Computed values

Within ωB97M-V//r2SCAN+rVV10, trisilylamine adsorbed on fluorinated bixbyite Y2O3(111), with 3.1 bridging F per nm² (0.52 intact molecules per nm²) (remark: not checked against measurements) is found to have a ΔE_ads (negative means binding) of -1.56 eV.

Au on Ge's site in diamond-cubic Ge (Fd-3m) (at the measured lattice, charge 0, spin 1/2, about Cs symmetry, nucleus: Ge with 4 Ge at 2.43 to 2.46 Å, 4.73 Å from the atom with the most spin, mean of 2 alike) was studied in r2SCAN on HSE06 geometries (remark: sensitive to the k-mesh; rough, as it's sensitive to the k-mesh; the isotropic part lacks core polarization), where its isotropic hyperfine coupling A_iso of the ⁷³Ge nucleus equals -6.57 MHz and its ⁷³Ge dipolar hyperfine constant T (A∥ = a_iso + 2T) equals -1.14 MHz.

A Zn atom (bonded to 4 O; 2.72 Å from the defect) at interstitial H (charge -1; as a hydroxyl; nearest metals Zn at 2.5 Å, Zn at 2.7 Å, In at 2.8 Å, In at 2.8 Å and In at 2.9 Å) in amorphous In-Zn mixed oxide with a molar In-to-Zn ratio of 5:1 was studied in r²SCAN (remark: not checked against measurements; a learned potential made the glass; it may ionize in a larger cell; metals trap two of the electrons, and in HSE06 such forms are almost never as stable as charge +1; without the cell's charged background, about 0.2 eV higher per unit of positive charge; with the core hole its sign may differ), where its Zn 1s binding energy shift in the initial-state approximation, relative to the Zn mean in the pristine film equals 0.45 eV and its initial-state Zn 1s core-level shift (CLS) from the same atom's binding energy in the pristine structure equals 0.40 eV.

Within r2SCAN on r2SCAN+rVV10 geometries, one He atom in amorphous Sc2O3 network (at the minimum-energy site of one simulation cell, centre 2.19 Å from the closest atom of the guest-free glass, closest contact He···O = 2.31 Å) (remark: not checked against measurements; a learned potential made the glass) is found to have a solution energy (relative to the free gas, negative if bound) of 0.68 eV.

Within r2SCAN with HSE06 band edges, Sn on Si's site in ZrSiO4 (I41/amd) (in the growth that favours it most, with chemical potentials relative to the elements of -3.41 eV for Sn and -7.11 eV for Si) (remark: not converged with the cell's size; not checked against measurements) is found to have a formation energy at the VBM for charge state 0 of 2.53 eV, a formation energy at the VBM for charge state -1 of 7.82 eV, a formation energy at the VBM for charge state -2 of 12.85 eV and a ΔHf (EF = E_VBM + Eg/2) of 2.53 eV.

Within ωB97X-D3(BJ), the reaction of WH2Cl3 with H2 to form WH3Cl2 and HCl in the gas phase (remark: a structure keeps a stray imaginary mode) is found to have a molar activation entropy from infinitely separated reactants along the doublet reaction path at 1 bar and 298 K of -133.4 J/(mol K) and a ZPE correction to the doublet barrier height measured from the isolated reactants of 11.1 kJ mol⁻¹.

Within PBEsol, a periodically ordered alloy containing 1 Sn_Mo per 16 Mo lattice sites in molybdenum (Mo) (Im-3m) (neutral Mo15Sn supercell, space group Pm-3m, uniaxial tension along [100], transverse stresses relaxed) is found to have a true stress at 1% elongation of 3.14 GPa, a true stress at 2.5% elongation of 7.50 GPa, a true stress at 5% elongation of 13.8 GPa, a true stress at 7.5% elongation of 18.7 GPa, a true stress at 10% elongation of 21.9 GPa and a true stress at 12.5% elongation of 22.8 GPa.

The complex formed by S-site F and S-site Se in molybdenite (molybdenum disulphide) (P6_3/mmc) (2H polytype, at the measured lattice, charge +1, atom: Se with 3 Mo at 2.51 to 2.53 Å, 6 S at 3.15 to 3.24 Å and 1 F at 3.18 Å, part of the defect) was studied in r2SCAN ΔSCF (remark: such values missed their lab check, which had only other elements), where its Se 3d BE shift referenced to the selenium-on-sulfur defect with charge 0 equals 0.41 eV, its initial-state term of ΔEB(Se 3d) (reference: Se on the S site, defect charge 0) equals 0.41 eV and its final-state contribution to the Se 3d core-level shift relative to Se on the S site in charge state 0 equals 0.00 eV.

One impact of a neutral 50 eV Xe atom on fluorinated monoclinic HfO2(-111) with 18.3 × 10¹⁴ F atoms/cm² (normal incidence, impact parameter 1.14 Å to F (1.0 Å above the top) and 1.30 Å to Hf (0.5 Å below the top), slab at 0 K, at the instant of peak force on the projectile) was studied in r²SCAN (remark: not checked against measurements; one trajectory, not a mean), where its P.E. w.r.t. the resting slab and a non-interacting projectile equals 20.41 eV.

A Hf atom (bonded to 4 O at 2.02 to 2.18 Å and 1 C at 2.34 Å; 1.8 Å from the defect's centre; 2.4 Å into the monoclinic HfO2(001) from the electrode's outer plane) at an O vacancy (2.1 Å into the monoclinic HfO2(001) from the electrode's outer plane) in a stack of monoclinic HfO2(001) between TaC(001) electrodes was studied in PBEsol ΔSCF on r2SCAN geometries (remark: atoms' shifts narrowly missed their lab check; one small model of the interface; the stack has a lower, rebuilt form; atoms move off their sites; a final state screened by an electron from the metal, up to 1 eV under the poorly screened one; the oxide's binding energies are probably too high), where its ΔBE (Hf 4f, Fermi-referenced solid minus vacuum-referenced HfF4 gas) equals -8.90 eV.

An ordered monolayer of the sulfonic acid C18H38O3S (R-SO3H → RSO3* + ½ H2, R = octadecyl) on bare Ag(111) (3.47 molecules per nm², 1 per cell) was studied in r2SCAN+rVV10 on rev-vdW-DF2 geometries (remark: this kind of calculation missed its lab check; such changes were mostly too negative), where its overlayer-induced change in work function ΔW equals 0.78 eV.

Within HISS, an oxygen divacancy in ordered Hf0.5Zr0.5O2 (Pc) (on the O site with 2 Hf + 1 Zr neighbours at a mean 2.11 Å and the O site with 2 Hf + 2 Zr neighbours at a mean 2.19 Å, net spin 0 μB at charge +2 and 1 μB at charge +1) (remark: a lower electronic state was found; such barriers missed their lab check, and real ones can be far lower) is found to have a nonradiative electron capture barrier in the Marcus approximation, charge state +2 before capture of 0.10 eV.

Within r2SCAN on HSE06 geometries, the complex formed by Al-site Li and Al-site Li in aluminum nitride (AlN) (charge -1, spin 1/2, about C1 symmetry, nucleus: Li with 3 N at 1.93 to 1.96 Å, part of the defect, 3.1 Å from the atom with the most spin) (remark: the ground state is unsure) is found to have an isotropic hyperfine constant a(⁷Li) of -0.72 MHz, an axial component b of the ⁷Li hyperfine tensor (A∥ = A_iso + 2b) of 0.71 MHz, an e²qQ/h for ⁷Li of -0.47 MHz and a local spin population from Voronoi analysis of 0.004 electrons.

the second intermediate in the aqueous cleavage of the Si-N bond of Si(NHSiH3)2(NH2)-NH2 (a cluster model of silicon nitride) by two HF (3 further explicit waters, etchant at 1 mol/L, its parts already together, associative path; at this point: adduct) was studied in B3LYP-D4/C-PCM, where its length of the Si–N bond to the leaving group equals 1.954 Å, its new Si–F bond length equals 1.725 Å and its bond angle between the newly attached and departing groups equals 175 °.

A self-supporting film (orientation (0001), thickness 1.3 nm) of tantalum mononitride (TaN) (P-6m2) (9 atomic layers, Ta-terminated on both sides, ordered H adlayer of 6.7 atoms/nm² on the top surface, T = 300 K, transport along [11-20]) was studied in PBEsol on rescaled r2SCAN geometries (remark: not checked against measurements; a slightly lower magnetic state may exist), where its width-normalised ballistic conductance for a chemical potential shift of -0.2 eV equals 6.56 G₀/nm, its width-normalised ballistic conductance for a chemical potential shift of -0.1 eV equals 5.85 G₀/nm, its width-normalised ballistic conductance for a chemical potential shift of +0.1 eV equals 5.04 G₀/nm and its width-normalised ballistic conductance for a chemical potential shift of +0.2 eV equals 4.55 G₀/nm.

A recoiling Se atom in WSe2 (2H polytype, bonded to 3 W, 150-atom cell at 0 K, at r2SCAN+rVV10's lattice, kicked along [0.8 -1 0.2 -0.14], 60° from pointing at a bonded neighbour, on a line that passes 1.5 Å from the Se atom 3.0 Å ahead, one trajectory after a recoil of 15.7 eV) was studied in r2SCAN molecular dynamics (remark: may be off, as a trajectory didn't conserve energy well), where its E_kin of the PKA at 697.46 fs equals 0.06 eV and its E_kin of the PKA at 1042.46 fs equals 0.03 eV.

Within r2SCAN+rVV10, the layered Ruddlesden-Popper perovskite Ba5Zr4O13 (stress-free, space group Ccce) (remark: not checked against measurements; its symmetry isn't settled) is found to have an O character of the VBM of 0.99, a relative contribution of Zr orbitals to the CB edge of 0.89 and a relative contribution of Ba orbitals to the CB edge of 0.07.

Within RPBE//r2SCAN+rVV10, the removal of one surface atom as PBr3(g) on initially bare InP(110), after adsorbing 8.2 HBr per nm² (1.47 nm² cell) (remark: not checked against measurements; a rebuilt layer, which a real surface needn't reach; an upper bound) is found to have an E_removal (easiest site found, any ligands from the surface) of 3.34 eV.

Within rev-vdW-DF2, F on S's site in free-standing monolayer MoSSe (Janus 2H) (remark: not checked against measurements) is found to have an E_form (neutral) relative to the isolated F2 molecule and α-S of -0.28 eV.

The complex formed by Si-site As and Si-site Sc in 4H-silicon carbide (4H polytype, charge +1, spin 1/2, on the hexagonal site of Si and the quasi-cubic site of Si, about Cs symmetry, nucleus: Si with 4 C at 1.87 to 1.89 Å, 4.5 Å from the atom with the most spin, mean of 2 alike) was studied in HSE06, where its local spin population from Voronoi analysis equals 0.011 electrons, its atomic s spin population ρs (PAW sphere) equals 0.001 electrons, its local p-channel spin population (PAW-sphere projection) equals 0.006 electrons and its integrated d spin density inside the atomic PAW sphere equals 0.002 electrons.

Within r2SCAN+rVV10, the band of the up-and-down vibration of H bonded to three Ru (one mode per cell) at the reacting site after the step NH3 → NH2* + H* (NH3 dissociates at a bond to H) on Ru(0001) (clean) (1.0 nm² per periodic cell) (remark: not checked against measurements; the product may have lower forms) is found to have an IR intensity per cell from the dynamic dipole normal to the surface of 0.2 km/mol.

A Ga atom (with a share of the trapped electrons; neighbours O at 1.86, 1.93 and 2.00 Å; nearest metal Zn at 2.60 Å; 1.72 Å from the defect) at an O vacancy (charge 0; the missing O was bonded to 1 Ga and 3 Zn; nearest metals Zn at 1.5 Å, Ga at 1.7 Å, Zn at 2.2 Å, Zn at 2.2 Å and Zn at 3.3 Å) in amorphous Ga-Zn mixed oxide with a molar Ga-to-Zn ratio of 1:2 was studied in HSE06 on r2SCAN geometries (remark: such values missed their lab check; a learned potential made the glass), where its ⁷¹Ga quadrupolar coupling constant C_Q equals 23.5 MHz and its η (EFG) equals 0.41.

Within ωB97M-V//ωB97X-D3(BJ), the gas-phase addition Mo((CH3)3CN)2(N(CH3)2)2 + HCl → Mo((CH3)3CNH)((CH3)3CN)(N(CH3)2)2Cl is found to have a ratio of the Eckart tunneling-corrected to the uncorrected rate constant for the highest TS at 100 °C of 1, a ratio of the Eckart tunneling-corrected to the uncorrected rate constant for the highest TS at 200 °C of 1, a ratio of the Eckart tunneling-corrected to the uncorrected rate constant for the highest TS at 300 °C of 1 and a ratio of the Eckart tunneling-corrected to the uncorrected rate constant for the highest TS at 400 °C of 1.

Within RPBE//r2SCAN+rVV10, the reaction N-H* + Mn(iPr-amd)2 → N-Mn(iPr-amd)* + HiPr-amd (first ligand exchange; iPr-amd = N,N'-diisopropylacetamidinato) on β-Si3N4(0001) terminated with 6.0 NH2 and 6.0 NH groups per nm² (in-plane supercell area 1.50 nm²) (remark: r2SCAN+rVV10 missed its lab check on barriers; a higher saddle may lie on the way) is found to have an activation barrier from the adsorbed state of 0.99 eV, an ETS − E(separated reactants) of 2.50 eV, an energy barrier of the reverse surface reaction, from adsorbed products of 0.34 eV and a maximum uphill energy along the full pathway through desorption, from any state to any later one of 2.50 eV.

SiH2CH3 adsorbed on Si-terminated MnP-type RhSi(011) (axes b < a < c) precovered with 10.1 F per nm² (slab cell with a surface area of 1.58 nm²) was studied in rev-vdW-DF2 (remark: the surface itself rearranges; the layer rearranges into a lower form than its reference; an adsorbed state may be short-lived; the layer has a lower arrangement that the search missed; may include a further rebuilding of the surface), where its shortest interfacial Si–Rh bond, adsorbate Si to surface Rh equals 2.42 Å, its d_min(Si_ads-Si_surf) equals 2.90 Å, its shortest interfacial H–Rh bond, adsorbate H to surface Rh equals 1.70 Å, its adsorbate C–H bond length equals 1.10 Å, its adsorbate C–Si bond length equals 1.86 Å and its maximum Si-H bond length within the adsorbate equals 1.69 Å.

The O atom (of those within 4 Å) whose 1s level changes most at an O vacancy (charge +2) in amorphous In-Zn mixed oxide with a molar In-to-Zn ratio of 1:1 was studied in LAK with a full core hole on r2SCAN geometries (remark: such values missed their lab check; a learned potential made the glass; some sites aren't minima in HSE06; some sites include a lasting rearrangement of the glass), where its ⟨ΔE_centroid⟩ (O K-edge XAS, same atom with defect minus without, mean over the 8 sites bonded to 3 In and 1 Zn) equals -0.14 eV and its ⟨ΔE_centroid⟩ (O K-edge XAS, same atom with defect minus without, mean over the 6 sites bonded to 1 In and 3 Zn) equals -0.02 eV.

a free-standing fluorite-type CeO2 (Fm-3m) nanosheet with (100) faces and 6 cation layers (1 × (O → 2 F) per face per cell, cell area 29 Å²) was studied in r2SCAN+rVV10 (remark: not checked against measurements), where its cation layer 1–2 spacing change vs. bulk (layer 1 at surface, avg. of both sides) equals 0.1 %, its cation layer 2–3 spacing change vs. bulk (layer 1 at surface, avg. of both sides) equals 0.2 % and its cation layer 3–4 spacing change vs. bulk (layer 1 at surface, avg. of both sides) equals 0.0 %.

Within LAK on r2SCAN geometries, an O atom (bonded to 1 In, 1 Ga and 1 Zn; 3.07 Å from the defect) at interstitial H (charge -1; as a hydroxyl; nearest metals Zn at 2.4 Å, In at 2.5 Å, Zn at 2.6 Å, Zn at 3.0 Å and In at 3.0 Å) in amorphous In-Ga-Zn-O (In:Ga:Zn = 2:1:2) (remark: such values missed their lab check; a learned potential made the glass; it may ionize in a larger cell; metals trap two of the electrons, and in HSE06 such forms are almost never as stable as charge +1; includes a lasting rearrangement of the glass) is found to have a NQCC C_Q for ¹⁷O of -3.42 MHz.

The reaction O-InMe2* + H2Se → O-InMe(SeH)* + CH4 (co-reactant's ligand exchange; following O-H* + InMe3 → O-InMe2* + CH4; the grafted In is bonded to one O and one OH of the surface) on α-cristobalite SiO2(101) surface with 4.9 single silanol groups/nm² (A_cell = 1.63 nm²) was studied in r2SCAN+rVV10, where its ZPE correction to the activation energy relative to the adsorbed state equals -0.04 eV, its change in zero-point energy from the separated reactants to the transition state equals -0.01 eV, its zero-point energy correction to the adsorption energy before reaction equals 0.03 eV and its ZPE(separated products) − ZPE(separated reactants) equals 0.08 eV.

The reaction Zn* + F* + Hhfac(g) → Zn(hfac)* + HF(g) at a top Zn atom (originally bonded to 5 F) on ZnF2(101) (1.32 nm² cell) was studied in r2SCAN+rVV10 (remark: not checked against measurements), where its reaction energy of ligand uptake equals -0.71 eV.

Vacancy-mediated Au diffusion in tungsten semicarbide (W2C) (P-31m) (W-substitutional, in a pair with V_W, rich limits at Δμi = 0 or zero vacancy formation energy, whichever is reached first, without other compounds) was studied in r²SCAN (remark: this method missed its lab check; diffusion in real samples may be far faster), where its activation energy for diffusion including vacancy formation in the tungsten-rich limit equals 4.10 eV and its activation energy for diffusion including vacancy formation in the carbon-rich limit equals 4.06 eV.

The reaction LaCl3(CO)2* + 3 H* (on O) → La vacancy holding 3 H + LaCl3(CO)2(g) at a top La atom (originally bonded to 6 O) on bare (0001) surface of hexagonal La2O3 (1.20 nm² slab cell) was studied in rev-vdW-DF2//r2SCAN+rVV10 (remark: not checked against measurements; a state may be metastable; the last uptake includes an O atom's return to its site), where its E_des(etch product) equals 3.90 eV.